With transition-state theory on r2SCAN+rVV10, we obtain for the reaction MoOCl3* + H2 → MoHOCl2* + HCl on amorphous SiO2 with 4.1 OH per nm², carrying the product of O-H* + MoOCl4 → O-MoOCl3* + HCl (1.45 nm² cell, gas at 10 Pa) (remark: not checked against measurements; one patch of a glass that a learned potential made; the slab has a lower form) a log10 of the rate coefficient for desorption of the gaseous product in s⁻¹ at 250 °C of 11.8 and a log10 of the reactive sticking coefficient at 250 °C of -15.0. Calculations on the reaction O-H* + MoO2Cl2 → O-MoO2Cl* + HCl at a full inhibitor layer of chlorotrimethylsilane (bound by SiMe3Cl + H* → SiC3H9* + HCl; 2.7 per nm²), less one molecule per cell, on amorphous Al₂O₃ film surface with an areal OH density of 7.2/nm² (at a gas pressure of 10 Pa, in a 1.11 nm² simulation cell) with transition-state theory on r2SCAN+rVV10 (remark: not checked against measurements; one patch of a glass that a learned potential made; the slab has a lower form; with estimated vibrations) yield a log10 of the rate coefficient for desorption of the gaseous product in s⁻¹ at 400 °C of 13.0 and a log10 of the reactive sticking coefficient at 400 °C of -4.1.